Simulation summary

compound	case	method	remark	log10 of the reaction probability per collision from the gas (300 °C, if the layer doesn't block it)
reaction Mo((CH₃)₃CN)2Cl₂* → Mo(CH₃C(CH₂)(CH₃)N)((CH₃)₃CN)Cl₂* + H* on Mo(110) precovered with 6.8 Cl per nm²	periodic surface cell of 1.75 square nanometres	harmonic transition-state theory on optB88-vdW//rev-vdW-DF2	the same calculation in rev-vdW-DF2 missed its lab check on clean surfaces' barriers; may be too fast, as any rise to the separated fragments isn't counted	-0.3
H₂O* → OH* + H* on Ru(0001) precovered with 0.6 cymene nm⁻²	1.59 nm² cell, cymene: p-cymene	harmonic transition-state theory on rev-vdW-DF2	this method missed its lab check on clean surfaces' barriers; any barrier to entering the layer is left out	-2.2
reaction Rh(C2H4)2(Cp)* → Rh(C2H4)2* + (Cp)* on Rh(211) precovered with 7.9 O per nm²	periodic surface cell of 1.78 square nanometres	harmonic transition-state theory on rev-vdW-DF2	this method missed its lab check on clean surfaces' barriers; the layer rearranges into a higher form than its reference, and a lower one may exist; only an estimate, as no saddle converged; may be too fast, as any rise to the separated fragments isn't counted	0.0